Simulation summary

Formula, Space group, Case, Functional, ¹⁴N HFC principal value Aii (lowest in magnitude) [MHz], ¹⁴N HFC principal value Aii (second largest in magnitude) [MHz], Principal ¹⁴N hyperfine coupling constant of largest magnitude [MHz], Part of the ¹⁴N hyperfine constant a_iso due to core-electron spin polarization [MHz]
h-BN, P63/mmc, "Al on B's site next to a vacancy of N, at the measured lattice, charge 0, spin 1/2, about C2 symmetry, nucleus: N with 3 B at 1.44 to 1.45 Å, 3.78 Å from the atom with the most spin, mean of 2 alike", HSE, 0.79, 0.85, 1.38, -0.08